Simulation summary

Task: estimate the rev-vdW-DF2 result for the reaction MoCl* + H* → Mo* + HCl* on Mo/N-terminated β-Mo2N(001).
Answer: stretched Mo-Cl bond length in the TS geometry (bond breaking) 3.71 angstrom, d(Cl–H) at the transition state for the incipient bond 1.42 angstrom, ν‡ (magnitude of the imaginary frequency, fixed slab) 159 cm^-1, total net Bader charge of the adsorbed species in the TS geometry 0.15 e and ZPE difference between transition state and initial state 0.01 eV